Simulation summary

trigonal ordered Na0.5Li0.5BeP in P-3m1; MACE-MPA-0+D3(BJ) (machine-learned potential); bulk modulus 76 GPa
tetragonal Nb3Ag2 in I4/mmm; DFT-PBEsol; bulk modulus 163 GPa